Calculated properties

At the r2SCAN+rVV10 level, the band of the N-H stretch of weakly hydrogen-bonded NH bonded to two Si (one mode per cell) on amorphous Si3N4 with 4.3 F and 4.3 NH per nm² (1.2 nm² cell) (remark: such values missed their lab check in r2SCAN+rVV10; one small patch, and a learned potential made the glass; rough for a hydrogen-bonded group) shows an anharmonic frequency (Morse estimate) of 3384 1/cm.
At the r2SCAN+rVV10 level, the band of the antisymmetric N-H stretch of weakly hydrogen-bonded NH2 bonded to Si (8 modes per cell) on low-cristobalite SiO2(101) (NH2 coverage: 4.9 nm⁻²) (1.6 nm² per periodic cell) (remark: such values missed their lab check in r2SCAN+rVV10; one of several forms of this termination; rough for a hydrogen-bonded group) shows an anharmonic frequency (Morse estimate) of 3440 1/cm.